Q: What does DFT (LDA) give for indium at the magnesium position (site 2 of 3) in monoclinic ordered Mg0.5Zn0.5O (Cm, No. 8) (site fraction 1/6) (remark: doubtful: the cell isn't fully relaxed)?
A: The computed largest spacing between adjacent energy levels near the Fermi level is 0.984 eV and the computed energy of the lowest unoccupied state relative to the highest occupied state is 0.000 eV.
Measurements on Mg0.5Zn0.5O (alloy) find a band gap of 4.5 eV (film, metastable solid solution).

Q: What does rSCAN give for monoclinic GeSi5 (P2/m, No. 10)?
A: The computed largest spacing between adjacent energy levels near the Fermi level is 0.766 eV and the computed energy of the lowest unoccupied state relative to the highest occupied state is 0.766 eV.